According to SevenNet-l3i5 (machine-learned potential), YC (Cmcm) has a volume of 15.4 Å³ per atom.

At the HSE06 level, CaAgZnSi2 (F222) (F222 order) shows a density of states within about 0.4 eV of the Fermi level of 0.172 states/eV per atom.

According to HSE06, In$_3$Al$_4$As$_6$Sb (Imm2, #44) (in the unit cell of Ga$_3$Al$_4$As$_6$Sb) has a calculated band gap of 1.42 eV.

At the r2SCAN+D3(BJ) level, C$_8$H$_7$Cl$_4$N$_2$O$_2$ (P2$_1$/m, #11) (P = 3 GPa) (remark: without LO-TO splitting) shows a top optical phonon of 3553 cm⁻¹.